Calculated properties

InGaSe2 in P3m1, sheet, 1 layer by LDA -> calculated band gap 1.68 eV
AlBN2 in Cm, monoclinic by PBEsol -> volume 9.0 Å³ per atom
Ta3Ti in Cmmm, (010) surface, 4.7 Å film by LDA -> calculated band gap 0.00 eV
yuanjiangite (AuSn), (10-10) face, thickness t = 15.0 Å by PBEsol -> surface energy 0.70 J/m²
ordered Ge0.25Si0.75O2 in Cmmm, orthorhombic by PBE -> lattice constant a 6.046 Å, lattice constant b 6.098 Å, lattice constant c 5.500 Å, density 4.666 g/cm³, mean distance to the nearest neighbour 1.791 Å, shortest distance between two atoms 1.773 Å
hexagonal antiperovskite BiBa3N by WC -> calculated band gap 0.65 eV
galena (lead(II) sulfide) in Fm-3m, cubic, (1 1 0) face, thickness t = 4.2 Å by PET-OMat-S (machine-learned potential) -> surface energy 0.18 J/m²
HfTiN in Cmmm, orthorhombic by PET-OMat-S (machine-learned potential) -> lowest optical phonon at the zone centre (negative if imaginary) 60.46 cm⁻¹
hafnia in P-3m1, trigonal, 2D sheet, 2-layer stack by PBE+D3(BJ) -> mean distance to the nearest neighbour 2.100 Å, height between the outermost atoms 6.641 Å, mean spacing of the layers 4.706 Å
ordered HfSe0.75S1.25, 2D sheet by HSEsol -> ionization potential 6.40 eV
ZrMoS4 in P-6m2, hexagonal by PBE+D3(BJ) -> energy of formation -1.17 eV per atom
ordered Hg0.5Zn0.5S in P63mc, hexagonal, Br atom occupying a S lattice site (BrS) (next to 1 Hg and 3 Zn), substituted fraction x = 1/16 by r2SCAN -> lattice constant a 4.010 Å, lattice constant c 13.41 Å, mean distance from the doped site to its 4 nearest neighbours 2.831 Å, change in volume per atom 3.306 %
GaAlO3 (11-20) in R3c, rhombohedral, thickness t = 7.3 Å by LDA -> electron affinity 5.13 eV
gallium antimonide (1 1 0), thickness t = 11.0 Å by PBE -> ionization potential 4.49 eV [measured: ionisation energy = 4.76 eV (single crystal, (110) face, photoelectric threshold)]
ordered In0.5Ga0.5S0.5Se0.5 in R3m, rhombohedral by PBE+D3 -> shear modulus (Hill average) 17.32 GPa, Young's modulus (Hill average) 43.34 GPa, elastic constant C11 78.30 GPa, elastic constant C12 22.71 GPa, elastic constant C13 12.53 GPa
InCu3O2 in R-3m, (0001) surface, 13.0 Å film by PBEsol+D3(BJ) -> ionization potential 4.31 eV